First-principles data

[rev-vdW-DF2] B absorbed interstitially below the ferromagnetic Ni(111) surface, B: 2.1 at./nm², strongest-binding site ≤ 2.15 Å deep: vibrational frequency of B in the fixed host (lowest of three modes) = 590 cm⁻¹, vibrational frequency of B in the fixed host (middle of three modes) = 594 cm⁻¹, vibrational frequency of B in the fixed host (highest of three modes) = 672 cm⁻¹